Simulation summary

* β-Ga$_{2}$O$_{3}$ in C2/m, monoclinic, point defect $\mathrm{Mo_{Ga}}$, charge +2, spin 1/2, on the Ga site with 6 O at a mean 2.00 Å, about Cs symmetry, nucleus: Ga with 6 O at 1.91 to 2.11 Å, 3.14 Å from the atom with the most spin, mean of 2 alike: HSE (remark: the isotropic part lacks core polarization) gallium-69 contact hyperfine constant 128 MHz, Ga-69 dipolar hyperfine constant A$_{dip}$ (A∥ = A$_{iso}$ + 2A_dip) 3.42 MHz